Calculated properties

MS-B86bl predicts that a (100) slab of Rb2MgClBr3 (#71) (film thickness 12.5 Å) has an EA of 1.5 eV.